HSE06 predicts that CoAu2AgIn (P3m1) has a calculated bandgap of 0.00 eV.